bare RuAl(110), Ru atom (in C12H13Ru; bonded to 7 C, and to 2 Al and Ru of the surface) of reacted (benzene)(1,3-cyclohexadiene)ruthenium (split into C12H13Ru (on Al and Ru) and H (on Ru)), coverage 1.00 per nm² / RPBE ΔSCF on r2SCAN+rVV10 geometries (remark: its lab check passed, but had no case like this; other products may be lower; less sure for a transition metal in a compound) / Ru 3d5/2 BE shift from the substrate signal: 1.13 eV